Calculated properties

formula, space group, system, theory, remark, result, measured
tetragonal LiRbSe, P4/nmm, -1.2% uniaxial strain along [100], GGA-PBEsol, -, c-axis length 7.472 angstrom; crystallographic density Dx 3.700 g/cm^3; average nearest-neighbor distance ⟨dNN⟩ 2.885 angstrom; d_min(Rb–first shell) 3.396 angstrom; longest Rb bond length in the first coordination shell 4.005 angstrom; average lateral strain 0.306 %, -
tetragonal Ga5H9, I4mm, at 0.5 GPa, HSE06+D3, doubtful: two programs disagree under rev-vdW-DF2, c-axis length 6.042 angstrom; relative change in volume ΔV/V0 -8.097 %, -
tetragonal Mo3Ta4, I4/mmm, +2% uniaxial strain along [100], r²SCAN, -, c-axis length 22.53 angstrom; crystallographic density Dx 14.12 g/cm^3; average nearest-neighbor distance ⟨dNN⟩ 2.781 angstrom; d_min(Mo–first shell) 2.769 angstrom; longest Mo bond length in the first coordination shell 2.810 angstrom; average lateral strain -0.643 %, -
Mg2SnSiAs4, I-4, -1% biaxial strain in the (100) plane, HSE, -, c-axis length 11.22 angstrom; crystallographic density Dx 4.089 g/cm^3; average nearest-neighbor distance ⟨dNN⟩ 2.446 angstrom; d_min(Mg–first shell) 2.592 angstrom; longest Mg bond length in the first coordination shell 2.631 angstrom; ε⊥ (normal to the (100) plane) 1.033 %, -
hexagonal W3TaSe8, P-6m2, -1% uniaxial strain along [11-20], r²SCAN+D3(BJ), -, c-axis length 26.05 angstrom; crystallographic density Dx 9.081 g/cm^3; average nearest-neighbor distance ⟨dNN⟩ 2.540 angstrom; d_min(W–first shell) 2.532 angstrom; longest W bond length in the first coordination shell 2.541 angstrom; average lateral strain 0.195 %, -
C38-type AlMnGe, -, +1% uniaxial strain along [100], GGA-PBEsol, -, c-axis length 5.820 angstrom; crystallographic density Dx 5.932 g/cm^3; average nearest-neighbor distance ⟨dNN⟩ 2.500 angstrom; d_min(Ge–first shell) 2.491 angstrom; longest Ge bond length in the first coordination shell 2.729 angstrom; average lateral strain -0.351 %, "unstrained AlMnGe (Cu2Sb type, P4/nmm): c = 5.93 Å; unstrained AlMnGe (tetragonal, P4/nmm): density 5.65 g/cm³"
tetragonal MnWCaP2, I-4m2, -2% uniaxial strain along [100], GGA-PBEsol, -, c-axis length 10.67 angstrom; crystallographic density Dx 6.998 g/cm^3; average nearest-neighbor distance ⟨dNN⟩ 2.499 angstrom; d_min(W–first shell) 2.364 angstrom; longest W bond length in the first coordination shell 2.372 angstrom; average lateral strain 1.129 %, -
Cs2PdHgBr6, I4/mmm, -1% uniaxial strain along [100], HSE, -, c-axis length 11.45 angstrom; crystallographic density Dx 4.784 g/cm^3; average nearest-neighbor distance ⟨dNN⟩ 2.760 angstrom; d_min(Br–first shell) 2.451 angstrom; longest Br bond length in the first coordination shell 2.458 angstrom; average lateral strain 0.288 %, -
triclinic C10H12P2O4, P-1, at 2 GPa, r²SCAN+D3(BJ), doubtful, c-axis length 8.783 angstrom, -
rhombohedral Ga3InBP5, R3m, -2.25% biaxial strain in the (11-20) plane, HSE, -, c-axis length 45.98 angstrom; d_min(P–first shell) 1.933 angstrom; longest P bond length in the first coordination shell 2.485 angstrom, -
Sr2Bi2S7, Imma, at 8 GPa, r²SCAN, doubtful: two programs disagree under PBEsol, c-axis length 10.26 angstrom; d_min(S–first shell) 2.349 angstrom; longest S bond length in the first coordination shell 2.978 angstrom, -
tetragonal FeBiO3, P4mm, -1.5% uniaxial strain along [100], r²SCAN+rVV10, -, c-axis length 4.728 angstrom; crystallographic density Dx 8.051 g/cm^3; average nearest-neighbor distance ⟨dNN⟩ 1.981 angstrom; d_min(Fe–first shell) 1.835 angstrom; longest Fe bond length in the first coordination shell 1.979 angstrom; average lateral strain 0.602 %, "unstrained FeBiO3 (rhombohedral R3c): density 8.33 g/cm³ (powder, X-ray density, XRD Rietveld)"
hexagonal PdFeS2, P-6m2, -3% uniaxial strain along [0001], GGA-PBEsol, doubtful, c-axis length 7.051 angstrom; d_min(S–first shell) 2.208 angstrom; longest S bond length in the first coordination shell 2.216 angstrom; average lateral strain 0.824 %, -
rhombohedral CuRhMg2O6, R3, +3% uniaxial strain along [11-20], r²SCAN, -, c-axis length 13.32 angstrom; crystallographic density Dx 5.153 g/cm^3; average nearest-neighbor distance ⟨dNN⟩ 1.952 angstrom; d_min(Rh–first shell) 1.923 angstrom; longest Rh bond length in the first coordination shell 2.021 angstrom; average lateral strain -0.955 %, -
tetragonal Ag2BaGe2, I4/mmm, +0.8% uniaxial strain along [100], r²SCAN, -, c-axis length 10.68 angstrom; crystallographic density Dx 7.183 g/cm^3; average nearest-neighbor distance ⟨dNN⟩ 2.791 angstrom; d_min(Ge–first shell) 2.508 angstrom; longest Ge bond length in the first coordination shell 2.729 angstrom; average lateral strain -0.207 %, "unstrained Ag2BaGe2 (ThCr2Si2 type, I4/mmm): a = 4.58, c = 10.69 Å"
hexagonal InNiY, P-62m, +2% biaxial strain in the (10-10) plane, r²SCAN, -, c-axis length 3.842 angstrom; crystallographic density Dx 7.113 g/cm^3; average nearest-neighbor distance ⟨dNN⟩ 2.794 angstrom; d_min(Y–first shell) 2.919 angstrom; longest Y bond length in the first coordination shell 3.313 angstrom; ε⊥ (normal to the (10-10) plane) -2.020 %, "unstrained InNiY (Fe2P type, P-62m): a = 7.486, c = 3.784 Å"